Calculated properties

Within DFT-HSE06, strontium lead vanadium oxide (SrPb3V2O8) (space group Amm2) is found to have a net magnetization of 0.14 μB/atom.